Simulation summary

According to PET-OMat-S (machine-learned potential), ScFeIrRh (space group F-43m, #216) has an enthalpy of formation of -0.5 eV atom⁻¹.